First-principles data

compound; space group; theory; result
In5GaS7; P21/m; r2SCAN meta-GGA; "occupation n_3p per S atom 4.6; VBM-referenced center of mass of the occupied S 3p partial DOS -2.96 eV"
C6H4AgNO2; P21/c; r²SCAN+rVV10; "electron eff. mass (2° off the (100) normal) 1.9 m_0; electron effective mass along [010] 2.7 m_0; effective mass of electrons at an angle of 2° to the crystallographic c axis 36 m_0"